Calculated properties

formula; symmetry; system; theory; remark; result
Tb4N2Se3; C2/m, no. 12; neutral selenium monovacancy, Wyckoff position 2a at (0, 0, 0), Se-rich limit; r²SCAN; -; "unrelaxed formation energy 4.82 eV; change of net moment without 4f moments 0.0 μB"
Fe3Ga4 intermetallic; C2/m, no. 12; neutral gallium monovacancy, Wyckoff 4i, x = 0.27, y = 0, z = 0.08, gallium-rich growth; r²SCAN; ends as Fe on Ga's site beside a vacancy of Fe; "unrelaxed formation energy 1.99 eV; change of net moment 1.4 μB"
Rh2Zn11 intermetallic; I-43m, no. 217; neutral rhodium monovacancy, Rh-rich growth conditions; r²SCAN; -; "unrelaxed formation energy 2.17 eV; change of net moment 0.0 μB"
CaRh2Si2; I4/mmm; neutral Rh vacancy, Rh-rich; r²SCAN; -; "unrelaxed formation energy 3.32 eV; change of net moment 0.0 μB"
Ir5Sn7 intermetallic; I4mm, no. 107; neutral iridium monovacancy, lattice site 8d, (x, y, z) = (0.24, 0, 0.32), μ_Ir at the Ir-rich limit; r²SCAN; -; "unrelaxed formation energy 1.36 eV; change of net moment 0.0 μB"
ordered W0.75Mo0.25S2; P-6m2, no. 187; neutral sulfur monovacancy, sulfur-rich environment, 2h position, fractional coordinates 1/3, 2/3, 0.44; r2SCAN+rVV10; -; "unrelaxed formation energy 3.26 eV; change of net moment 0.0 μB"
B2 VRu; -; neutral vanadium monovacancy, V-rich growth conditions; r²SCAN; -; "unrelaxed formation energy 1.69 eV; change of net moment -3.9 μB"
ThIrAl intermetallic; P-62m, no. 189; neutral aluminum monovacancy, Al-rich growth conditions; r²SCAN; -; "unrelaxed formation energy 2.75 eV; change of net moment 0.0 μB"